Simulation summary

freestanding HfO₂ membrane with (101) faces and 5 cation layers, derived from the tetragonal P42/nmc polymorph, indexed on a 3.6 × 3.6 × 5.2 Å cell, with 4 H2O taken up on each face per 45 Å² cell by PBEsol on r2SCAN+rVV10 geometries (remark: the same calculation in r2SCAN+rVV10 missed its lab check; it may have no barrier to the lower form; only metastable) → E_surf (mean of both faces, relative to the crystal and free H2O at 0 K) -0.5 J/m2, reaction energy per H₂O taken up by the bare film (negative if exothermic) -1.192 eV